DFT results

Crystal  Case  Method  Remark  Bader charge of Si (ground state) [e]  Bader charge of Si (with the core hole, counting its charge) [e]  Adsorbate's gain of Bader electrons with the core hole (which overstates the charge transfer)
SiO2(101) (α-cristobalite, single SiOH: 4.9 nm⁻²)  Si atom (in H4NSi; bonded to 2 H and N, and to O of the surface) of the adsorbed product of the step O-SiH2(NEt2)* + NH3 → O-SiH2(NH2)* + HNEt2 (earlier: SiH2(NEt2)2 binds at O-H and loses NEt2 as HNEt2), surface coverage 0.61 nm⁻²  r2SCAN on r2SCAN+rVV10 geometries  the product may have lower forms  2.91  2.58  0.23